rev-vdW-DF2//r²SCAN+rVV10 predicts that the reaction O-Si(SiCl3)Cl2* + iPrOH → O-Si(SiCl3)Cl(OiPr)* + HCl (co-reactant's ligand exchange; following O-H* + Si2Cl6 → O-Si(SiCl3)Cl2* + HCl; the grafted Si is bonded to one O of the surface; SiCl3 = trichlorosilyl) on (101) face of α-cristobalite (SiO2) bearing 4.9 single silanols (≡Si–OH) per square nanometre (lateral cell size 1.63 nm²) (remark: not checked against measurements) has an adsorption energy before reaction (negative if bound) of -0.83 eV, a reaction energy (from the separated reactants to the separated products) of -0.32 eV, a reaction energy (from the separated reactants to the adsorbed products, before desorption) of -0.80 eV and a desorption energy of the gaseous product of 0.48 eV.